Simulation summary

r2SCAN gives ZnRuNbHf in I4/mmm, No. 139 a lattice constant a of 4.445 Å, a lattice constant c of 13.45 Å, a density of 10.94 g/cm³ and a mean distance to the nearest neighbour of 2.768 Å.
HSE06 gives Cd$_4$MgO$_5$ in I$\bar{4}$, No. 82 (uniaxial [001] strain of -2.25%) a lattice constant a of 7.916 Å, a lattice constant c of 4.867 Å, a density of 6.032 g/cm³, a mean distance to the nearest neighbour of 2.083 Å, a shortest distance from Cd to its first shell of neighbours of 2.190 Å and a longest distance from Cd to its first shell of neighbours of 2.200 Å.